4H-carborundum, pair made of substitutional fluorine on the carbon site and substitutional vanadium on the silicon site, 4H stacking, Q = 0 e, electron spin 1, lattice positions Si (hexagonal) and C (quasi-cubic), symmetry ≈ Cs by HSE06 hybrid DFT -> integrated spin density summed over all C sites -0.03 electrons, integrated spin density summed over all F sites 0.04 electrons, integrated spin density summed over all Si sites 0.12 electrons, integrated spin density summed over all V sites 1.87 electrons
β-trisilicon tetranitride, carbon–hafnium complex (C(Si)–Hf(Si)), spin-1/2 center with charge +1 and roughly C1 symmetry by DD-PBE0 on HSE06 geometries -> integrated spin density summed over all C sites 0.00 electrons, integrated spin density summed over all Hf sites -0.01 electrons, integrated spin density summed over all N sites 0.98 electrons, integrated spin density summed over all Si sites 0.02 electrons
cubic diamond (carbon), magnesium–vacancy pair (Mg(C)–V(C)), +1 charge state, S = 3/2, approximate C2h symmetry by DD-PBE0 on HSE06 geometries (remark: a state with opposed spins is lower; the ground state is unsure) -> integrated spin density summed over all C sites 2.84 electrons, integrated spin density summed over all Mg sites 0.15 electrons
monoclinic zirconium(IV) oxide [P2₁/c], carbon–magnesium complex (C(O)–Mg(Zr)), S = 1/2 center of charge +1 and roughly C1 symmetry, on the O site coordinated by 3 Zr at 2.09 Å on average by HSE06 hybrid DFT (remark: this charge is never the stable one) -> integrated spin density summed over all C sites 0.54 electrons, integrated spin density summed over all Mg sites 0.08 electrons, integrated spin density summed over all O sites 0.25 electrons, integrated spin density summed over all Zr sites 0.14 electrons